When monoclinic cadmium mercury sulfide CdHgS2 (C2) is calculated with r2SCAN+D3(BJ) (remark: doubtful), the energy relative to the composition-weighted average of HgS and CdS in their P3221 forms is 31.13 meV/atom.